Computed values

Within rev-vdW-DF2, Pt2Ga2Al (space group P-3m1, trigonal) is found to have a N(E) within ~0.2 eV of E_F of 0.216 states/eV per atom.
Within r2SCAN, the (110) surface of Mn5Fe2Ni3 (space group P4/mmm) (4.0 Å film) is found to have a N(E) within ~0.2 eV of E_F of 0.662 states/eV per atom, a spin polarization P close to the Fermi level of -35.05 % and a maximum local spin moment of 4.111 μB.
Within HSE06, MgTi4N5(001) (space group Immm, orthorhombic) (7.5 Å slab) is found to have a N(E) within ~0.2 eV of E_F of 0.392 states/eV per atom.
Within HSE06, the (11-20) surface of Y2PTe (space group P63/mmc) (8.1 Å film) is found to have a N(E) within ~0.2 eV of E_F of 0.420 states/eV per atom.